First-principles data

crystal & space group & case & theory & remark & magnetization M [μ_B/atom] \\
\hline
calcium cobalt fluoride (CaCoF4) & I41/a & (0 0 1) surface, 8.2 Å film & r2SCAN & - & 0.50 \\
Ru-Co compound RuCo6 & R-3 & (10-11) surface, 8.3 Å film & PBEsol & - & 1.42 \\
Ni4Au3 & I4/mmm & (101) surface, 8.2 Å film & r2SCAN+rVV10 & - & 0.44 \\
neptunium rhodium germanide (NpRh2Ge2) & I4/mmm & - & PBEsol & - & 0.83 \\
silver ruthenium bromide (Ag2RuBr6) & R-3 & - & r2SCAN+D3(BJ) & - & 0.22 \\
Co-Pt compound CoPt3 & I4/mmm & (1 0 0) surface, 7.6 Å film & PBEsol & - & 0.71 \\
hafnium manganese phosphide (HfMn2P2) & I4/mmm & (1 0 0) surface, 5.7 Å film & r2SCAN+rVV10 & - & 1.28 \\
Co-Pt-Ni-Al compound Co2PtNiAl2 & P4mm & - & PBEsol & - & 0.23 \\
TiVO4 & P21/m & (010) surface, 9.2 Å film & TASK & - & 0.17 \\
Ti-Pd-Sn compound TiPd2Sn & - & (110) film, about 9 Å thick, with Fe for the outermost Pd & PBEsol & doubtful & 0.21 \\
Cs2NiCl5 & I4mm & - & HISS & - & 0.12 \\
NaCl-type BiPu & - & (1 1 0) surface, 11.1 Å film & PBEsol+SOC & not the ground state & 2.42 \\
ruthenium iridium oxide (Ru2IrO6) & - & (0001) film, about 8 Å thick ({111} on the underlying cubic axes), with Se for the outermost O & rVV10 & - & 0.34 \\
AlInMn6Sn4Zr & P-6m2 & - & r2SCAN & - & 1.58 \\
zirconium molybdenum oxide (ZrMoO4) & I41/amd & (1 1 0) surface, 3.5 Å film & PBEsol & - & 0.21 \\
Co-Ni-Cu compound CoNiCu & P4/nmm & (1 0 0) surface, 3.7 Å film & r2SCAN+SOC & - & 0.92 \\
Zr-V-Fe compound Zr2VFe3 & P63/mmc & - & WC & doubtful & 0.55 \\
MnPt3O8 & R-3m & - & PBEsol+SOC & not the ground state & 0.25 \\
Fe-Ni compound Fe3Ni & Immm & (0 1 0) surface, 9.8 Å film & r2SCAN & - & 2.29 \\
Ni-Cu compound Ni3Cu & Imm2 & (1 0 0) surface, 3.7 Å film & HSE06 & - & 0.70 \\
KCrO2 & P63/mmc & (11-20) surface, 7.6 Å film & HSE06 & not the ground state & 0.75 \\
Ir-Ni compound IrNi5 & C2/m & - & HSE06 & - & 0.93 \\
Mn-Co-Ga compound MnCoGa & I4mm & (1 1 0) surface, 4.2 Å film & PBEsol & - & 1.39 \\
vanadium oxide (VO) & R-3m & (11-20) surface, 5.3 Å film & r2SCAN & doubtful & 0.00 \\
CrCuF4Mn2O4 & Immm & - & HSEsol & - & 0.92 \\
Pt-Ni compound PtNi5 & P4/mmm & (1 1 0) surface, 3.6 Å film & r2SCAN & - & 0.74 \\
FeGeOS & P212121 & - & HSE06 & - & 0.50 \\
TlFeBr4 & Pnna & - & LDA & not the ground state & 0.83 \\
yttrium iron germanide (YFe2Ge2) & I4/mmm & (1 0 0) surface, 7.9 Å film & HSE06 & - & 1.01 \\
Fe2Pt3Ni & P4/mmm & (110) surface, 7.6 Å film & PBEsol & - & 1.27 \\
PtNiF2 & R-3m & - & PBEsol+SOC & - & 0.50 \\
platinum cobalt germanide (PtCoGe) & P3m1 & - & BEEF-vdW & - & 0.18 \\